At the r2SCAN meta-GGA level, an O vacancy with added 2 F near the interface of amorphous SiO2 on amorphous InGaZnO4 (model 2) (1.7 Å into the amorphous SiO2 from interface 1) (remark: one site in one model; shallow levels aren't counted) shows a charge state stable throughout the band gap of amorphous InGaZnO₄ of 0.00 e.
At the HSE06 hybrid DFT level, an O vacancy with added H and F near the interface of amorphous Al2O3 on amorphous InGaZnO4 (0.4 Å into the amorphous Al2O3 from interface 2) (remark: one site in one model; shallow levels aren't counted) shows a charge state stable throughout the band gap of amorphous InGaZnO₄ of 2 e.
According to TASK, interstitial hydrogen near the interface between amorphous HfO₂ and the underlying amorphous InGaZnO₄ (z = 1.9 Å into a-InGaZnO₄ (z = 0 at interface 1), nearest bonded atoms 1 O at q = +1 and 1 O at q = -1) (remark: one site in one model; shallow levels aren't counted; its depth differs with its charge) has a charge state stable throughout the band gap of amorphous InGaZnO₄ of 1 e.